Heusler Co<sub>2</sub>FeSi by PBE → density 7.53 g/cm³, energy above competing phases 7 meV/atom, cohesive energy 5.23 eV/atom, states at Fermi level 0.74 per eV per atom
rhombohedral AgVO<sub>3</sub> (space group R-3) by r2SCAN+U → density 5.78 g/cm³, energy above competing phases 22 meV/atom; vs experiment: AgVO3 (orthorhombic): density = 5200 kg/m³, or 5.2 g/cm³
hexagonal YPtIn (space group P-62m), nonmagnetic calculation by r2SCAN → density 10.18 g/cm³, cohesive energy 5.19 eV/atom, states at Fermi level 0.82 per eV per atom
monoclinic LiIO<sub>4</sub> (space group P2/c) by r2SCAN → density 4.90 g/cm³, energy above competing phases 112 meV/atom, cohesive energy 3.09 eV/atom
Mn2VF6 (space group R3) by r2SCAN+U → density 3.66 g/cm³, energy above competing phases 75 meV/atom
monoclinic AcBiFe<sub>2</sub>O<sub>6</sub> (space group Cm) by r2SCAN → density 8.40 g/cm³, energy above competing phases 5 meV/atom, cohesive energy 5.35 eV/atom
rhombohedral GaNbMoO<sub>7</sub> (space group R3m) by r2SCAN → density 3.04 g/cm³, cohesive energy 5.81 eV/atom
orthorhombic Pd<sub>5</sub>Ga<sub>3</sub> (space group Pbam) by PBE → density 10.25 g/cm³, energy above competing phases 11 meV/atom, cohesive energy 3.93 eV/atom, states at Fermi level 0.43 per eV per atom
BaSiH2 (space group Pnma) by PBEsol → density 4.06 g/cm³, states at Fermi level 0.11 per eV per atom
tetragonal LuNi<sub>2</sub>B<sub>2</sub>C (space group I4/mmm) by r2SCAN → density 8.68 g/cm³, energy above competing phases -19 meV/atom, cohesive energy 6.16 eV/atom, states at Fermi level 0.55 per eV per atom
tetragonal RbCoO<sub>2</sub> (space group I-42d) by r2SCAN+U → density 4.56 g/cm³, energy above competing phases -35 meV/atom; vs experiment: RbCoO2 (orthorhombic, Pbca): density = 4.46 g/cm³ (powder, directly measured, not X-ray density)
orthorhombic Cs<sub>2</sub>TlSrBr<sub>5</sub> (space group Ima2) by r2SCAN → density 3.76 g/cm³, energy above competing phases 41 meV/atom, cohesive energy 3.23 eV/atom